Simulation summary

La2TaNbO8 in C2 / vdW-DF-C09 / theoretical smallest direct gap 3.814 eV